First-principles data

TaNbS4 [P3m1], 4 + 4 superlattice by rVV10 => average DOS within approximately ±0.4 eV of the Fermi level 0.579 states/eV per atom